DFT results

With PBEsol on r2SCAN+rVV10 geometries, we obtain for (Mg, W) co-doped SrZrO3 perovskite (1 Mg and 1 W on Zr sites per 8 f.u.) (minimum-energy configuration among those sampled, fully optimized, P-1 symmetry, a ≤ b ≤ c in pseudocubic notation) (remark: this method missed its lab check) an optical dielectric constant along the a axis of 4.68, a bb component of the electronic dielectric tensor of 4.70 and an optical permittivity ε∞ along c of 4.67.
Calculations on perovskite BaTiO3 with 2 Pb for Ba in 8 formula units (one quasi-random cell, stress-free, space group Cm, pseudocubic axes a ≤ b ≤ c) with PBEsol on r2SCAN+rVV10 geometries (remark: this method missed its lab check) yield an optical dielectric constant along the a axis of 6.46, a bb component of the electronic dielectric tensor of 6.46 and an optical permittivity ε∞ along c of 5.98.
Calculations on a (110)-stacked superlattice of MgO and ZnO, both in the sodium chloride structure (2 and 1 cation planes in turn, stress-free, space group Immm, pseudocubic axes a ≤ b) with LDA (remark: the same calculation in PBEsol on the r2SCAN+rVV10 structure missed its lab check) yield an optical dielectric constant along the a axis of 3.65, a bb component of the electronic dielectric tensor of 3.65 and an optical permittivity ε∞ along c of 3.78.
With LDA, we obtain for a (111)-stacked superlattice of MgO and CaO, both in the sodium chloride structure (alternating 2 and 2 cation layers, zero stress, space group R-3m, pseudocubic axes with a ≤ b ≤ c) (remark: the same calculation in PBEsol on the r2SCAN+rVV10 structure missed its lab check) an optical dielectric constant along the a axis of 3.64, a bb component of the electronic dielectric tensor of 3.64 and an optical permittivity ε∞ along c of 3.64.
Calculations on a (111) superlattice of perovskite BaTiO3 and BaZrO3 (1 and 1 cation planes in turn, stress-free, space group Fm-3m, pseudocubic axes a ≤ b ≤ c) with PBEsol (remark: the same calculation in PBEsol on the r2SCAN+rVV10 structure missed its lab check) yield an optical dielectric constant along the a axis of 5.68, a bb component of the electronic dielectric tensor of 5.68 and an optical permittivity ε∞ along c of 5.68.
Calculations on RP-structured Ca4Hf3O10 (film with 0% equibiaxial strain in the (001) plane, P21/c symmetry, Ruddlesden-Popper prototype cell axes, a ≤ b) with PBEsol (remark: the same calculation in PBEsol on the r2SCAN+rVV10 structure missed its lab check; the Ruddlesden-Popper cell can't hold tilts that may lower it) yield an optical dielectric constant along the a axis of 4.27, a bb component of the electronic dielectric tensor of 4.27 and an optical permittivity ε∞ along c of 4.21.